We ran DFT (LDA) on W2Ta2S3Te3Se2 (P3m1, No. 156) (remark: doubtful: it includes the strain energy of another functional's geometry) and found that its W2Ta2S3Se5–W2Ta2S3Te5 mixing energy (P3m1 endmembers as reference) is 9.682 meV/atom.